First-principles data

tetragonal Ga2ZnSiAs4 (I-42m, #121), In substituting for Ga, 1 in 10 by HSE06 hybrid DFT -> computed widest gap near the Fermi level 1.650 eV, computed gap between filled and empty levels 1.650 eV
tetragonal VLaO4 (001) (I4_1/a, #88), 8.9 Å film by r2SCAN+SOC (remark: doubtful: it includes the strain energy of another functional's geometry) -> surface energy 0.7 J/m²
Mg12In3Ga (P4/mmm), Au substituting for Mg (site 4 of 5), 1 in 48 by r2SCAN+SOC -> density of states within about 0.4 eV of the Fermi level 0.350 states/eV per atom
orthorhombic SnSi5C3Ge3 (Pmm2, #25), neutral Sn antisite on the Si site (site 4 of 5), 48-atom cell by HSEsol -> density of states within about 0.4 eV of the Fermi level 0.052 states/eV per atom
Ba2PtSi (R3m), (11-20) surface, 6.5 Å film by DFT (PBEsol) -> density of states within about 0.2 eV of the Fermi level 1.126 states/eV per atom
orthorhombic K4Ag2SbBi (Amm2, #38) by BEEF-vdW -> electron effective mass 0.19 electron masses
cubic V4SbSe8 (001) (F-43m, #216), 15.3 Å film by HISS -> computed band gap 0.0 eV
trigonal In3Ni2 (P-3m1, #164) by DFT-LDA -> density of states within about 0.4 eV of the Fermi level 0.352 states/eV per atom